Computed values

| crystal | symmetry | system | theory | remark | result |
|---|---|---|---|---|---|
| zinc blende GaP | F-43m | N_P-Si_Ga pair, charge 0, spin 1/2, about Cs symmetry | HSE | probably depends on the cell's size | net spin on all the Ga atoms 0.46 electrons; net spin on all the N atoms 0.08 electrons; net spin on all the P atoms 0.35 electrons; net spin on all the Si atoms 0.11 electrons |
| a 5-atom Fe cluster on bare MgO(100) | - | lowest form found, unreacted with the surface | r²SCAN+rVV10 | this method missed its lab check | binding energy per atom against isolated adatoms (positive if bound) 1.11 eV; energy per atom relative to the bulk metal 2.07 eV; binding energy per atom against free atoms (positive if bound) 2.82 eV; energy to split into adsorbed clusters of 3 and 2 atoms 3.43 eV |
| reaction Ta(CH3O)N* + H* → TaN* + CH3OH* on N-terminated ε-TaN(10-11) | - | - | optB88-vdW//rev-vdW-DF2 | the same calculation in rev-vdW-DF2 missed its lab check; a much lower path may exist | activation barrier from the separately adsorbed reactants 3.02 eV |
| 4H-SiC | P63mc | Mg_Si-Ti_Si pair, on the hexagonal site of Si and the quasi-cubic site of Si, net spin 3 μB at charge +1 and 2 μB at charge 0 | r²SCAN | the spin is unsure; the pair isn't bound at some charges; one charge would lose its carrier to a band; such values missed their lab check | relaxation energy (charge +1, from the geometry of charge 0) 0.19 eV; Huang Rhys factor (charge +1, from the geometry of charge 0) 2.8; effective phonon energy (charge +1, along the +1/0 configuration coordinate) 49 meV; relaxation energy (charge 0, from the geometry of charge +1) 0.22 eV; Huang Rhys factor (charge 0, from the geometry of charge +1) 3.1; effective phonon energy (charge 0, along the +1/0 configuration coordinate) 54 meV |
| ZrF4 (β polymorph), (100) surface | - | ligand transfer F* + TiBr4 → Br* + TiFBr3, which hands Br to a top Zr atom (originally bonded to 6 F), 1.54 nm² cell | ωB97M-V//r²SCAN+rVV10 | not checked against measurements | energy of the most strongly bound state found (relative to the separated reactants) -0.96 eV; reaction energy (from the most strongly bound state found to the separated products) 1.02 eV |
| diamond cubic Si | Fd-3m | As on Si's site next to S on Si's site, charge 0, spin 1/2, about Cs symmetry, nucleus: As with 3 Si at 2.37 Å, part of the defect, 4.01 Å from the atom with the most spin | PBEsol on HSE06 geometries | the cell is far too small for this state; rough, as it's sensitive to the k-mesh; the isotropic part lacks core polarization; in a test radical the isotropic part was over 25% off the all-electron value | isotropic ⁷⁵As hyperfine coupling a 119 MHz; axial ⁷⁵As hyperfine coupling b (A∥ = a + 2b) 0.36 MHz |
| atomic I adsorbed on Al-terminated NiAl(100) | - | - | rev-vdW-DF2 | - | zero-point energy change on adsorption 0.01 eV; net Bader charge on the adsorbate -0.73 e; work function change on adsorption (one adsorbate per 1.0 nm²) 0.03 eV; highest harmonic wavenumber of the adsorbate 108 cm-1 |
| corundum (Al2O3) | - | Ir_i, charge -2, spin 1/2, about C1 symmetry, nucleus: Al with 5 O at 1.80 to 2.20 Å, 2.29 Å from the atom with the most spin | DD-PBE0 on HSE06 geometries | a lower, rearranged state exists; the isotropic part lacks core polarization | isotropic ²⁷Al hyperfine coupling a 29.2 MHz; axial ²⁷Al hyperfine coupling b (A∥ = a + 2b) 3.56 MHz |
| beta-Si3N4 | - | Hf_Si-P_Si pair, charge -3, atom: N with 2 Si at 1.72 to 1.77 Å, 1 P at 1.83 Å and 1 Hf at 2.37 Å, 1.8 Å from the defect | HSE06 ΔSCF on r²SCAN geometries | such values missed their lab check | core-level N 1s binding-energy shift (relative to the same site in the perfect crystal) -1.01 eV; core-level N 1s binding-energy shift (relative to the mean over N's sites in the perfect crystal) -0.91 eV |
| amorphous InGaZn4O7 capped with amorphous Al2O3 | - | O atom (bonded to 2 Al at 1.85 to 1.98 Å and 2 Zn at 2.03 to 2.05 Å; 2.2 Å from the defect's centre; 0.3 Å into the amorphous Al2O3 from the interface) at an O vacancy (charge +2; 0.1 Å into the amorphous Al2O3 from the interface) in a stack | r²SCAN ΔSCF on HSE06 geometries | atoms' shifts narrowly missed their lab check; one small model of the interface; includes a wider rearrangement of the stack | core-level O 1s binding-energy shift (relative to the mean line inside the amorphous Al2O3 without the defect) 0.33 eV |
| C-doped GaAlAs2 (P-4m2, 6.25% of Al sites substituted, 6.8×10²⁰ cm⁻³) | - | ordered alloy, periodic array of neutral dopants, at the undoped r2SCAN lattice, no spin-orbit coupling | LAK on r²SCAN geometries | not checked against measurements; one dopant per cell can't show mixed charge states | number of free carriers per dopant in the host's bands 0.00 |
| reaction Co(EtCp)2* → Co(EtCp)* + (EtCp)* on Si-terminated CoSi2(111) precovered with 8.1 H per nm² | - | 1.49 nm² cell | harmonic transition-state theory on rev-vdW-DF2 | this method missed its lab check on clean surfaces' barriers; the layer has a lower arrangement that the search missed; any barrier to entering the layer is left out; the saddle is mainly another motion than the bond's breaking; may be too fast, as any rise to the separated fragments isn't counted | log10 of the reaction probability per collision from the gas (300 °C, if the layer doesn't block it) -6.8 |
| cubic Ag | Fm-3m | free-standing (111) slab, 1.19 nm thick,, 5 atomic layers, with 6.9 O atoms/nm² adsorbed in an ordered layer on the top face | RPBE on rescaled r²SCAN geometries | - | largest atomic magnetic moment 0.36 μB; lowest atomic magnetic moment (negative if opposed to the largest) 0.00 μB; net sum of the atomic magnetic moments (per 11-atom cell) 0.48 μB |
| perovskite SrTiO3 with 4 Ba for Sr in 8 formula units | - | one quasi-random cell, (110) film at -2% biaxial strain, space group Ama2 | LDA | not checked against measurements; for one orientation of the dopants | strain energy relative to the stress-free cell 57.3 meV per formula unit; mean in-plane stress (positive if tensile) -8.3 GPa |
| clean (0001) surface of cobalt | - | surface Co atom (bonded to 9 Co, and to N of the adsorbate; 0.2 Å above the adsorbate-free surface's top heavy atom; one of 2 alike) beside the adsorbed product of the step SiH3(NiPr2) → SiH3* + NiPr2*, coverage 1.19 per nm² | r²SCAN+rVV10 | the product may have lower forms | shortest bond length Co-Co 2.41 Å; longest bond length Co-Co 2.55 Å; bond length Co-N (to the adsorbate) 2.03 Å |
| porous carbon-doped oxide (SiCOH) with a methyl-to-silicon ratio of 2:3 (Si27C18O45H54 supercell) | - | reaction Si-CH3 + HBr → Si-Br + CH4 of one molecule with one Si-CH3 bond, lowest found in a search over such bonds | r²SCAN on r²SCAN+rVV10 geometries | the same calculation in r2SCAN+rVV10 missed its lab check on reaction energies; the glass is a bond-switching model | reaction energy (from the free gas and the empty glass, with the by-product removed to the gas, negative if favourable) -1.04 eV |